With PBE, we obtain for HfZr2N3 (I4/mmm) a DOS near EF (about ±0.4 eV) of 0.324 states/eV per atom.
With PBE, we obtain for monoclinic Co₂Ni₂SiGe (Pm) a cell length a of 5.070 Å, a length of lattice vector b of 3.746 Å, a c-axis lattice parameter of 7.160 Å and a cell angle beta (conventional cell) of 90.19 deg.
With PBE+D3(BJ), we obtain for monoclinic NbWS₃Se (C2/m) an enthalpy of formation of -0.95 eV per atom.
With PBE+D3(BJ), we obtain for the rhombohedral In₂Al₃P₂As₃ (11-20) surface (R3m) (thickness t = 8.2 Å) a conduction band minimum below the vacuum level of 4.08 eV.
With LDA, we obtain for a two-dimensional crystal of monoclinic MgSn₂GeO₄ (Pm) (number of layers: 1) a reciprocal of the direction-averaged inverse hole effective mass of 3.889 m_0.
Calculations on N substituting for O in rock-salt SrO (Fm-3m) (1 in 16) with LDA (remark: doubtful) yield a highest spin moment of any atom of 0.704 Bohr magnetons.
Calculations on HfTiGe2O8 (Immm) with PBE yield a calculated widest band gap in the vicinity of the Fermi level of 1.435 eV and a calculated energy gap between occupied and unoccupied states of 1.435 eV.
With PBE, we obtain for the rocksalt HfN (001) surface (thickness t = 11.3 Å) a surface energy of 1.47 J/m².
Calculations on the B1 LaAs (001) surface (thickness t = 9.3 Å) with PBE+SOC yield a conduction band minimum below the vacuum level of 3.57 eV.
Calculations on the neutral molybdenum vacancy (site 1 of 2) in hexagonal MoN (P6₃/mmc) (32-site supercell) with optB88-vdW yield a DOS near EF (about ±0.4 eV) of 0.387 states/eV per atom.
Calculations on the rhombohedral Mg₂AsCl (11-20) surface (R3m) (thickness t = 8.7 Å) with SCAN yield a calculated minimum direct band gap of 1.344 eV.
Calculations on an antimony dopant on a silicon site in monoclinic YScSi₂O₇ (C2) (substitution level 1/6) with PBEsol yield a net magnetic moment of the simulation cell (spin only) of 1 Bohr magnetons and a highest spin moment of any atom of 0.213 Bohr magnetons.
With SevenNet-l3i5+D3(BJ) (machine-learned potential), we obtain for CsRbFCl (P4mm) an enthalpy of formation of -2.39 eV per atom.
Calculations on a nitrogen dopant on an oxygen site (site 3 of 3) in orthorhombic ordered Mg₀.₄Zn₀.₆O (Imm2) (20% N substitution) with PBEsol+D3 (remark: doubtful: the moment doesn't fit the electron count, so bands are partly filled on this k-mesh) yield a calculated widest band gap in the vicinity of the Fermi level of 0.676 eV and a calculated energy gap between occupied and unoccupied states of 0.000 eV. In experiments on Mg0.4Zn0.6O (alloy, wurtzite, P63mc), the optical gap is 4.35 eV (film, 298 K, direct-gap plot, excitonic edge, barrier layer, optical transmittance).
With LAK, we obtain for the neutral strontium vacancy in tetragonal SrMoO₄ (supercell size: 24 atoms, reference: pure elements) (remark: doubtful: it includes the strain energy of another functional's geometry) a defect formation enthalpy ΔHf of 12.03 eV.
With vdW-DF-cx, we obtain for the tetragonal PdF₂ (100) surface (thickness t = 12.0 Å) a DOS near EF (about ±0.2 eV) of 0.727 states/eV per atom.
With PBE, we obtain for the (11-20) surface of PbSiC2 (R3m) (6.8 Å film) a conduction band minimum below the vacuum level of 3.62 eV.
Calculations on a two-dimensional crystal of rhombohedral ordered WSe₁.₇₅S₀.₂₅ (R3m) (number of layers: 2) with PBE+D3(BJ) yield an energy of cleavage of 0.59 J/m².
With RPBE, we obtain for the orthorhombic Ag₂Se (100) surface (Cmcm) (thickness t = 4.5 Å) an ionization potential (IP) of 5.13 eV.
Calculations on an arsenic dopant on a sulfur site in orthorhombic Mg₃SSeTe (Imm2) (substitution level 1/5) with r²SCAN yield a cell length a of 4.319 Å, a length of lattice vector b of 4.321 Å, a c-axis lattice parameter of 17.69 Å, a ⟨d⟩ from the doped site to its 4 NNs of 2.638 Å and a change in average atomic volume of 1.311 %.
With r²SCAN+SOC, we obtain for GeSb2SeTe3 (R3m) (remark: doubtful: it includes the strain energy of another functional's geometry) an enthalpy of formation of -0.09 eV per atom.
With PBE, we obtain for the trigonal B₂AlP₂As (11-20) surface (P3m1) (thickness t = 3.5 Å) an ionization potential (IP) of 5.55 eV.
Calculations on the tetragonal Bi₂O₂Se (101) surface (I4/mmm) (thickness t = 3.7 Å) with LDA yield an ionization potential (IP) of 5.30 eV. When Bi2O2Se (I4/mmm) is measured, the ionisation energy is 5.1 eV (n-type, valence band level).
With rev-vdW-DF2, we obtain for a two-dimensional crystal of rhombohedral GeSb₂Te₄ (R3m) (number of layers: 2) (remark: doubtful) a vacuum work function of 5.28 eV.